When Ga3Al4P6Sb (space group R3m) is calculated with HSE06, the calculated bandgap is 0.4 eV. We ran HSE06 on tetragonal SrLa₂AlC (space group P4/mmm, #123) (same cell size and shape as SrLa₂AlO) and found that its calculated bandgap is 0.0 eV.